With r²SCAN+rVV10 with HSE06 band edges, we obtain for a film of orthorhombic BaMgF4(010) on orthorhombic PbZrO3(001) a band offset VBM(BaMgF4) − VBM(PbZrO3) of -4.72 eV and a band offset CBM(BaMgF4) − CBM(PbZrO3) of 1.21 eV.

With r²SCAN+rVV10 with HSE06 band edges, we obtain for a film of trigonal SnS2(0001) on tetragonal PbF4(001) a band offset VBM(SnS2) − VBM(PbF4) of 3.16 eV and a band offset CBM(SnS2) − CBM(PbF4) of 1.69 eV.

With r²SCAN+rVV10 with HSE06 band edges, we obtain for a film of orthorhombic Bi2GeO5(100) on cubic TlCl(110), lattice match 3 a band offset VBM(Bi2GeO5) − VBM(TlCl) of -1.22 eV and a band offset CBM(Bi2GeO5) − CBM(TlCl) of 0.0415 eV.

With r²SCAN+rVV10 with HSE06 band edges, we obtain for a film of monoclinic La2SiO5(100) on cubic HfO2(110) a band offset VBM(La2SiO5) − VBM(HfO2) of -0.150 eV and a band offset CBM(La2SiO5) − CBM(HfO2) of 0.660 eV.

With r²SCAN+rVV10 with HSE06 band edges, we obtain for a film of rhombohedral CaPtF6(01-12) on HfO2(210) [Pca21] a band offset VBM(CaPtF6) − VBM(HfO2) of -1.09 eV and a band offset CBM(CaPtF6) − CBM(HfO2) of -2.48 eV.

Calculations on a film of cubic BaO(100) on tetragonal ZnGeP2(100) with r²SCAN+rVV10 with HSE06 band edges yield a band offset VBM(BaO) − VBM(ZnGeP2) of -1.75 eV and a band offset CBM(BaO) − CBM(ZnGeP2) of -0.393 eV.

With r²SCAN+rVV10 with HSE06 band edges, we obtain for a film of orthorhombic KAuO2(010) on cubic ZnGa2O4(100) a band offset VBM(KAuO2) − VBM(ZnGa2O4) of 1.82 eV and a band offset CBM(KAuO2) − CBM(ZnGa2O4) of 0.301 eV.

Calculations on a film of trigonal AgScSe2(10-10) on tetragonal Cu2ZnGeSe4(101) with r²SCAN+rVV10 with HSE06 band edges yield a band offset VBM(AgScSe2) − VBM(Cu2ZnGeSe4) of -0.230 eV and a band offset CBM(AgScSe2) − CBM(Cu2ZnGeSe4) of 0.325 eV.

With r²SCAN+rVV10 with HSE06 band edges, we obtain for a film of hexagonal ZnO(11-20) on orthorhombic CdP2(100) a band offset VBM(ZnO) − VBM(CdP2) of -1.77 eV and a band offset CBM(ZnO) − CBM(CdP2) of -1.36 eV.

With r²SCAN+rVV10 with HSE06 band edges, we obtain for a film of cubic Dy2O3(110) on tetragonal AlInAs2(112) [zincblende (110)] (remark: 4f levels left out) a band offset VBM(Dy2O3) − VBM(AlInAs2) of -2.29 eV and a band offset CBM(Dy2O3) − CBM(AlInAs2) of 1.80 eV.

With r²SCAN+rVV10 with HSE06 band edges, we obtain for a film of tetragonal AlInP2(100) [zincblende (110)] on cubic CeO2(110) a band offset VBM(AlInP2) − VBM(CeO2) of 2.54 eV and a band offset CBM(AlInP2) − CBM(CeO2) of 1.25 eV.

Calculations on a film of tetragonal SrO2(001) on trigonal Sm2O2S(0001) with r²SCAN+rVV10 with HSE06 band edges (remark: 4f levels left out) yield a band offset VBM(SrO2) − VBM(Sm2O2S) of -0.394 eV and a band offset CBM(SrO2) − CBM(Sm2O2S) of 0.377 eV.

With r²SCAN+rVV10 with HSE06 band edges, we obtain for P2/c MgWO4(11-1) on P63mc CuI(10-10) a band offset VBM(MgWO4) − VBM(CuI) of -3.73 eV and a band offset CBM(MgWO4) − CBM(CuI) of -1.51 eV.

Calculations on a film of hexagonal InGaO3(0001) on rhombohedral Ba3P2O8(0001) with r²SCAN+rVV10 with HSE06 band edges yield a band offset VBM(InGaO3) − VBM(Ba3P2O8) of -3.15 eV and a band offset CBM(InGaO3) − CBM(Ba3P2O8) of -6.91 eV.

Calculations on I-42d MgGeP2(110) on Immm Na2PtO2(001) with r²SCAN+rVV10 with HSE06 band edges yield a band offset VBM(MgGeP2) − VBM(Na2PtO2) of -0.489 eV and a band offset CBM(MgGeP2) − CBM(Na2PtO2) of -1.59 eV.

With r²SCAN+rVV10 with HSE06 band edges, we obtain for P4/nmm LaCuOS(102) on F-43m AlAs(110) a band offset VBM(LaCuOS) − VBM(AlAs) of -0.158 eV and a band offset CBM(LaCuOS) − CBM(AlAs) of 0.718 eV.

Calculations on a film of cubic MgRh2O4(100) on cubic BaSnO3(100) with r²SCAN+rVV10 with HSE06 band edges yield a band offset VBM(MgRh2O4) − VBM(BaSnO3) of 0.508 eV and a band offset CBM(MgRh2O4) − CBM(BaSnO3) of 1.04 eV.

Calculations on a film of cubic BeSe(100) on tetragonal CaWO4(001) with r²SCAN+rVV10 with HSE06 band edges yield a band offset VBM(BeSe) − VBM(CaWO4) of 3.60 eV and a band offset CBM(BeSe) − CBM(CaWO4) of 1.35 eV.

With r²SCAN+rVV10 with HSE06 band edges, we obtain for P-4m2 AlInP2(100) [zincblende (110)] on Pnma Ca2SiO4(100) a band offset VBM(AlInP2) − VBM(Ca2SiO4) of 1.53 eV and a band offset CBM(AlInP2) − CBM(Ca2SiO4) of -2.22 eV.

With r²SCAN+rVV10 with HSE06 band edges, we obtain for a film of trigonal ZrS2(0001) on cubic PbS(111) a band offset VBM(ZrS2) − VBM(PbS) of -1.46 eV and a band offset CBM(ZrS2) − CBM(PbS) of -0.229 eV.

Calculations on a film of tetragonal MgF2(101) on cubic BaS(100), lattice match 2 with r²SCAN+rVV10 with HSE06 band edges yield a band offset VBM(MgF2) − VBM(BaS) of -4.71 eV and a band offset CBM(MgF2) − CBM(BaS) of 1.86 eV.

Calculations on a film of trigonal MgCl2(0001) on InSe(0001) [P63/mmc], lattice match 2 with r²SCAN+rVV10 with HSE06 band edges yield a band offset VBM(MgCl2) − VBM(InSe) of -3.28 eV and a band offset CBM(MgCl2) − CBM(InSe) of 2.60 eV.

With r²SCAN+rVV10 with HSE06 band edges, we obtain for a film of cubic ZnTe(100) on cubic PrN(100), lattice match 2 (remark: 4f levels left out) a band offset VBM(ZnTe) − VBM(PrN) of 0.281 eV and a band offset CBM(ZnTe) − CBM(PrN) of 1.90 eV.

With r²SCAN+rVV10 with HSE06 band edges, we obtain for a film of cubic RuSe2(100) on cubic InP(110), lattice match 2 a band offset VBM(RuSe2) − VBM(InP) of -0.336 eV and a band offset CBM(RuSe2) − CBM(InP) of -0.492 eV.

Calculations on a film of hexagonal CdS(10-10) on tetragonal Ba2ZnN2(001), lattice match 2 with r²SCAN+rVV10 with HSE06 band edges yield a band offset VBM(CdS) − VBM(Ba2ZnN2) of -1.92 eV and a band offset CBM(CdS) − CBM(Ba2ZnN2) of -0.908 eV.

Calculations on a film of rhombohedral Cr2O3(0001) on rhombohedral AlF3(0001), lattice match 2 with r²SCAN+rVV10 with HSE06 band edges yield a band offset VBM(Cr2O3) − VBM(AlF3) of 5.06 eV and a band offset CBM(Cr2O3) − CBM(AlF3) of -1.14 eV.

Calculations on a film of orthorhombic RuP2(101) on rhombohedral CsGeI3(11-20) with r²SCAN+rVV10 with HSE06 band edges yield a band offset VBM(RuP2) − VBM(CsGeI3) of -0.463 eV and a band offset CBM(RuP2) − CBM(CsGeI3) of -0.485 eV.

With r²SCAN+rVV10 with HSE06 band edges, we obtain for a film of tetragonal Ga2AsP(001) [zincblende (100)] on orthorhombic SrSnO3(010), lattice match 3 a band offset VBM(Ga2AsP) − VBM(SrSnO3) of 1.62 eV and a band offset CBM(Ga2AsP) − CBM(SrSnO3) of -0.194 eV.

Calculations on a film of cubic K2PtCl6(110) on cubic Si(110), lattice match 2 with r²SCAN+rVV10 with HSE06 band edges yield a band offset VBM(K2PtCl6) − VBM(Si) of -1.72 eV and a band offset CBM(K2PtCl6) − CBM(Si) of 0.0855 eV.

Calculations on R-3m CdCN2(01-12) on I-4 ZnGa2S4(100), fit 2 with r²SCAN+rVV10 with HSE06 band edges yield a band offset VBM(CdCN2) − VBM(ZnGa2S4) of 2.33 eV and a band offset CBM(CdCN2) − CBM(ZnGa2S4) of 2.36 eV.

With r²SCAN+rVV10 with HSE06 band edges, we obtain for a film of cubic Si(110) on orthorhombic BaSiN2(010) a band offset VBM(Si) − VBM(BaSiN2) of -0.0628 eV and a band offset CBM(Si) − CBM(BaSiN2) of -3.08 eV.

With r²SCAN+rVV10 with HSE06 band edges, we obtain for Fd-3m Si(100) on P-421m BaSe3(001) a band offset VBM(Si) − VBM(BaSe3) of 1.31 eV and a band offset CBM(Si) − CBM(BaSe3) of 0.568 eV.